Calculated properties

| Compound | Symmetry | Method | Enthalpy of formation [eV per atom] |
|---|---|---|---|
| RbSbTeO6 | Imma | DFT-r2SCAN | -1.53 |
| hexagonal AcRh6Sn4 | No. 187 | DFT-r2SCAN | -0.57 |